Calculated properties

Within transition-state theory on rev-vdW-DF2//r2SCAN+rVV10 (no better than guessing on published processes), the initial uptake of bis(cyclopentadienyl)dihydridomolybdenum after the inhibitor (dimethylamino)trimethylsilane (100 Pa; a full layer wherever it stays) on pristine TiN(100) against an amorphous SiO2 surface carrying 4.1 OH groups per nm² (10 Pa precursor partial pressure) (remark: this method missed its lab check on sticking probabilities; first steps on ideal surfaces, not a film's selectivity; one patch of a glass that a learned potential made; the slab has a lower form; this approach missed its lab check on selectivity; uptake on SiO2 is rough; uptake on TiN(100) may be too high) is found to have a log10 of the uptake rate on TiN(100) over that on SiO2 (150 °C) of 41.6 and a log10 of the uptake rate on TiN(100) over that on SiO2 (250 °C) of 34.4.